Calculated properties

When omega-phase Ti(11-20) (d_slab = 9.1 Å) is calculated with DFT (r2SCAN), the work function is 4.47 eV. In experiments on Ti (P63/mmc), the work function is 4.33 eV (clean surface in vacuum).

When BrNbSe(001) [F-43m, cubic] (d_slab = 15.5 Å) is calculated with DFT-PBEsol, the work function is 4.37 eV.

When hcp Rh(0001) [P6_3/mmc, hexagonal] (d_slab = 8.7 Å) is calculated with DFT (LDA), the work function is 5.52 eV. When Rh (Fm-3m) is measured, the work function is 4.98 eV (thermionic).

We ran PBE+rVV10L+U on a 2D sheet of Br2CrO2V (remark: doubtful: the run may have ended in a false, metastable or unconverged electronic or spin state) and found that its work function is 5.37 eV.